Simulation summary

Compound	Symmetry	System	Functional	Result
Zn₂Cd₃MgSe₆	Cm, #8	(001) in-plane biaxial strain of -1%	r2SCAN	longest distance from Mg to its first shell of neighbours 2.627 Å; strain normal to the (001) plane 1.136 %
Cu₂Mg₂CsAs₃	Pmmm, #47	under 0.5 GPa pressure	r2SCAN	longest distance from Mg to its first shell of neighbours 2.935 Å; change in volume -1.340 %
Co₂Sc₂Mg₃	C2/m, #12	-0.8% strain applied along the [001] axis	r2SCAN	longest distance from Mg to its first shell of neighbours 3.353 Å; mean transverse strain 0.274 %
Mg₂BaSi₂O₇	C2/c, #15	-2% strain applied along the [100] axis	r2SCAN	longest distance from Mg to its first shell of neighbours 2.191 Å; mean transverse strain 0.481 %
Al₂Mg₃Co₆Si	Immm, #71	under 1.5 GPa pressure	r2SCAN	longest distance from Mg to its first shell of neighbours 2.860 Å; change in volume -0.904 %
Zn₂Mg₂HgSeTe₄	Cm, #8	(010) in-plane biaxial strain of -1%	r2SCAN	longest distance from Mg to its first shell of neighbours 2.773 Å; strain normal to the (010) plane 0.860 %
Sr2MgO2I2	C2/m	+1% biaxial strain in the (001) plane	HSE06	longest distance from Mg to its first shell of neighbours 1.910 Å; strain normal to the (001) plane -1.185 %
beta-MoMgO₄	-	(001) in-plane biaxial strain of -2.25%	HSE06	longest distance from Mg to its first shell of neighbours 2.178 Å; strain normal to the (001) plane 1.467 %
Sn₄Ir₄MgLi	Pmm2, #25	(001) in-plane biaxial strain of -1.5%	r2SCAN	longest distance from Mg to its first shell of neighbours 3.344 Å; strain normal to the (001) plane 1.982 %
Zn2GaMg	Pmma	+2% uniaxial strain along [001]	r2SCAN	longest distance from Mg to its first shell of neighbours 3.134 Å; mean transverse strain -0.309 %
Hf₂Mg₂SbAs	Cmcm, #63	(001) in-plane biaxial strain of -0.5%	r2SCAN	longest distance from Mg to its first shell of neighbours 3.248 Å; strain normal to the (001) plane 0.210 %
Mg2SiGeO6	P1	-	r2SCAN	longest distance from Mg to its first shell of neighbours 2.291 Å